{"compound": "a-InGaZnO4 obtained at a quenching rate of 270 K ps⁻¹", "system": "O atom (bonded to 1 In, 1 Ga and 2 Zn; 3.85 Å from the defect) at interstitial H (charge -1; as H on metal; nearest metals Zn at 1.7 Å, In at 1.9 Å, Zn at 2.6 Å, Ga at 2.8 Å and Ga at 3.0 Å)", "method": "r2SCAN", "remark": "such values missed their lab check; a learned potential made the glass; usually not the lowest form at this charge", "quadrupole coupling C_Q of ¹⁷O [MHz]": 4.21, "field-gradient asymmetry η": 0.64}